Simulation summary

Compound, Space group, Case, Method, Result
ordered GeSe0.75S0.25, #8, -, PBEsol, volume 26 A^3/atom
Hf2Nb2C3N, #47, -, LDA, ΔH_f -1.1 eV/atom
ZnAlBO4, #82, ε_biax = -1.6% in the (001) plane, vdW-DF-cx, elastic strain energy 3.044 meV per atom; direction-averaged in-plane stress σ_ip (positive for tension) -2.793 GPa
RbNaBe2P2, #99, -, PET-MAD-S 1.6 (machine-learned potential), Hill-averaged shear modulus G_H 14.56 GPa; Young's modulus E in the Hill approximation 37.27 GPa; elastic stiffness c11 96.04 GPa; elastic stiffness c12 9.41 GPa; elastic stiffness c13 8.03 GPa; elastic stiffness c33 36.64 GPa